First-principles data

Task: estimate the DFT-r2SCAN result for LuCrB$_4$ (lutetium chromium boride) (Cmmm, orthorhombic) (ISPIN = 1).
Answer: mean atomic volume 9.3 A^3/atom

Q: What does a fit to the RPA's screening (on r2SCAN's bands) give for SrF2 (Pnma)?
A: The range-separation parameter is 1.48 Å⁻¹.

Q: What does DFT-PBE give for Th$_9$CN$_2$ (I4/mmm, tetragonal)?
A: The calculated density is 11.63 g/cm^3, the energy above the convex hull of competing phases is 25 meV per atom, the cohesive energy per atom is 6.79 eV atom⁻¹ and the DOS at E$_F$ is 1.09 per eV per atom.

Task: estimate the DFT-PBE result for the Mg-Mn-Co compound MgMnCo$_4$ (F$\bar{4}$3m, cubic).
Answer: E$_f$ 0.03 eV atom⁻¹

Task: estimate the DFT-PBE result for La$_2$SiO$_4$Se (P2/c, monoclinic).
Answer: E$_f$ -2.99 eV atom⁻¹

Q: What does r2SCAN+rVV10 give for Cs$_2$Au$_3$TlAs$_2$ (cesium gold thallium arsenide) (R$\bar{3}$m, rhombohedral)?
A: The magnetic moment per atom is 0.00 μB per atom.

Task: estimate the r2SCAN+rVV10 result for europium(II) chloride (P$\bar{6}$2m, hexagonal).
Answer: mean atomic volume 24.3 A^3/atom

Task: estimate the r2SCAN+U result for LaMn$_2$TaO$_6$ (lanthanum manganese tantalum oxide) (P2$_1$, monoclinic).
Answer: magnetic moment per atom 0.00 μB per atom

Q: What does DFT-PBE give for lithium iron(III) oxide (Pna2$_1$, orthorhombic)?
A: The magnetic moment per atom is 0.00 μB per atom.

Q: What does DFT-r2SCAN give for ScAsO4 (P4/nbm)?
A: The mean atomic volume is 10.2 A^3/atom.

Q: What does r2SCAN+U give for Li$_3$MnScO$_3$F$_2$ (P3m1, trigonal)?
A: The magnetic moment per atom is 0.00 μB per atom.

Q: What does r2SCAN+U give for KCoF3 (Pm-3m)?
A: The maximum local moment m$_{max}$ is 2.63 Bohr magnetons, the saturation magnetic polarisation J$_s$ is 0.00 T and the ferromagnetic stabilization energy relative to the lowest competing magnetic order is -48 meV per magnetic atom.
When KCoF3 (phase not stated) is measured, the ordered moment is 3.3 μB (for Co, 4.2 K).

Task: estimate the DFT-r2SCAN result for Ni(CN)Cl (Immm, orthorhombic).
Answer: magnetic moment per atom 0.00 μB per atom

Task: estimate the HSEsol result for RbPSe$_3$ (P3$_1$21, trigonal).
Answer: E$_f$ -0.61 eV atom⁻¹

Task: estimate the an optimally tuned hybrid with spin-orbit coupling result for cubic barium chloride (Fm$\bar{3}$m, cubic).
Answer: calculated E$_{gap}$ 8.90 eV

Q: What does DFT-r2SCAN give for the Ti-Ga compound Ti$_4$Ga (I4/m, tetragonal)?
A: The E$_f$ is -0.24 eV atom⁻¹.